When a zinc antisite on the gallium site (Zn_Ga) in monoclinic IGZO (InGaZnO4) (P2/m) (Ga and Zn arranged in rows, +1 charge state, total spin 1, symmetry close to Cs) is calculated with r²SCAN on HSE06 geometries (remark: a mean over unlike nuclei or directions), the combined contribution of all gallium atoms to the net spin magnetisation is -0.03 electrons, the combined contribution of all indium atoms to the net spin magnetisation is -0.02 electrons, the combined contribution of all oxygen atoms to the net spin magnetisation is 1.84 electrons and the combined contribution of all zinc atoms to the net spin magnetisation is 0.21 electrons.